ZrSiO4 (space group I41/amd), vacancy of Si, net spin 0 μB at charge -2 and 1 μB at charge -3, in a metastable form at charge -3; r²SCAN (remark: one charge is never the lowest (negative U); this method missed its lab check); E(3−/2−) - E_VBM 4.86 eV; E_CBM - E(3−/2−) 0.38 eV
TiSi (space group Pnma), I trapped at a vacancy of Si, I next to 7 Ti and 3 Si, including the vacancy's formation, I taken from I2 gas, removed Si referred to the pure element; r²SCAN+rVV10 on rescaled r²SCAN geometries (remark: not checked against measurements); solution energy without ZPE correction 4.22 eV; E_sol incl. r2SCAN ZPE 4.24 eV
Langmuir–Hinshelwood step H2* + F* → HF* + H* on the (111) surface of Rh precovered with 11.9 F per nm², slab cell with a surface area of 1.01 nm²; harmonic transition-state theory on r²SCAN+rVV10//rev-vdW-DF2 (remark: the same calculation in rev-vdW-DF2 missed its lab check on clean surfaces' barriers; an adsorbed state may be short-lived; the slab's lower magnetic state isn't used); log10 of the backward rate constant in site⁻¹ s⁻¹ at 300 °C and unit coverages -2.9
bare (010) surface of β-Ga2O3, ligand transfer O* + NbF5 → O-NbF4* + F*, which hands F to a top Ga atom (originally bonded to 3 O), 1.37 nm² slab cell; r²SCAN+rVV10 (remark: not checked against measurements; a higher saddle may lie on the way; includes a rearrangement of the surface; the saddle may be that of another motion; the surface is metastable, as it has a lower form); activation barrier in the reverse direction 0.97 eV
initially bare rutile TiO2(110), after replacing 7.8 O per nm² by S, reaction O(surface) + 1/2 S2(g) → S(surface) + 1/2 O2(g), 1.15 nm² slab cell; r²SCAN+rVV10 (remark: not checked against measurements; sensitive to the slab's thickness); mean energy of reaction for building up this coverage from zero 2.33 eV
NiSi2 (space group Fm-3m), Mo diffusion via vacancies, on the Ni sublattice, in a pair with one Ni vacancy; optB86b-vdW on r²SCAN geometries (remark: not checked against measurements); binding energy of the solute–vacancy pair (positive values mean binding) 0.17 eV
MgO (space group Fm-3m), Ti on Mg's site next to interstitial H, charge 0, C3v symmetry, local vibrational mode: the 2nd highest of 2, 2-fold degenerate; PBEsol at r²SCAN's lattice; harmonic vibrational frequency 1532 cm⁻¹
the aqueous cleavage of the Si-N bond of Si(NHSiH3)2(NH2)-NH2 (a cluster model of silicon nitride) by H3PO4, 3 further explicit waters, etchant at 1 mol/L, associative path; PBE0-D3(BJ)/SMD//B3LYP-D4 (remark: this method missed its lab check; rough, as its top isn't a saddle; ωB97M-V's Si-N barriers are far below those from measured etch rates); largest free energy barrier at 25 °C measured from the reactants or any preceding minimum 24.6 kJ mol⁻¹; log10 of the Eyring rate constant per bond (s⁻¹) at 25 °C and 1 M etchant 8.5
rhombohedral LaAlO3 (space group R-3c), Cr-for-Al substitution, lowest formation energy configuration for each q; DD-r²SCAN (remark: rough, as the host's stress is far from linear; the supercell may bias an open shell's anisotropy; not checked against measurements); minimum principal component of the elastic dipole tensor, charge state +1, Fermi level at the valence band maximum (positive for expansion) 1.2 eV; elastic dipole tensor, middle principal component, q = +1, E_F at VBM, positive if the defect expands the lattice 2.5 eV; maximum eigenvalue of the elastic dipole tensor P_ij for q = +1 and E_F = E_VBM (positive = expansive) 3.7 eV
gas-phase dissociation TiCl3(dmp) → TiCl3 + dmp, dmp: 3-dimethylaminopropyl; ωB97M-V//ωB97X-D3(BJ) (remark: not checked against measurements); energy required to break the bond at T = 0 K 2.65 eV
the gas-phase protolysis RhCp(CO)2 + PH3 → Rh(PH2)(CO)2 + CpH; ωB97M-V//ωB97X-D3(BJ) (remark: this method missed its lab check on transition metals' reaction enthalpies); ΔH_rxn at 298 K 143.8 kJ mol⁻¹; ΔG of reaction at 100 °C and 1 bar 131.7 kJ mol⁻¹; ΔG of reaction at 200 °C and 1 bar 128.3 kJ mol⁻¹; ΔG of reaction at 300 °C and 1 bar 124.9 kJ mol⁻¹; ΔG of reaction at 400 °C and 1 bar 121.4 kJ mol⁻¹
F-43m phase of GaP with S-for-P substitution at 6.25% of the P positions (doping level 1.5×10²¹ cm⁻³), periodically doped with neutral impurities, r2SCAN cell parameters from before doping, excluding SOC; r²SCAN (remark: the same calculation in HSE06 missed its lab check); calculated doped-minus-undoped band gap difference using the host-like band edges 0.028 eV